First-principles data

formula	symmetry	system	method	remark	result
Cd2S2TeZn(100) surface	No. 44	8.3 Å thick	r²SCAN-L	doubtful: it includes the strain energy of another functional's geometry	surface energy γ 0.30 J/m²
MgO8Sn2Zn3	No. 44	neutral V_Zn defect (6-fold site), supercell of 28 atoms	DFT (LDA)	doubtful: the moment doesn't fit the electron count, so bands are partly filled on this k-mesh	total magnetic moment per cell 1.537 μ_B; maximum local spin moment 0.340 μ_B
monoclinic barium carbonate	No. 11	neutral Cu_i defect, supercell of 40 atoms	DFT-r2SCAN	-	total magnetic moment per cell 1 μ_B; maximum local spin moment 0.314 μ_B
Y2GeCl2	-	neutral Y vacancy in a sheet, 45-atom cell	vdW-DF3-opt1	-	calculated HOMO-LUMO gap 0.000 eV